Simulation summary

compound & symmetry & functional & ε$_{2}$ at 0.5 eV excluding the intraband (Drude) term & ε$_{2}$ at 0.75 eV excluding the intraband (Drude) term & ε$_{2}$ at 1 eV excluding the intraband (Drude) term & ε$_{2}$ at 1.25 eV excluding the intraband (Drude) term & ε$_{2}$ at 1.5 eV excluding the intraband (Drude) term & ε$_{2}$ at 2 eV excluding the intraband (Drude) term \\
\hline
La$_{3}$Pt$_{2}$Sn$_{4}$ & C2/m & DFT-r2SCAN & 42 & 35 & 29 & 21 & 20 & 19 \\